Computed values

1. cubic Ni$_5$Nb [No. 216]: r2SCAN energy of formation -0.18 eV per atom
2. cubic Ni$_4$Ag$_3$LaO$_{12}$ [No. 204]: r2SCAN density 7.27 g/cm³, energy above competing phases 9 meV/atom, cohesive energy 4.36 eV/atom, states at Fermi level 0.15 per eV per atom
3. triclinic Mn$_3$Li$_2$F$_8$ [No. 2]: r²SCAN+U net moment 0.38 μB per atom
4. SrZn2P2 [P-3m1]: r2SCAN energy of formation -0.84 eV per atom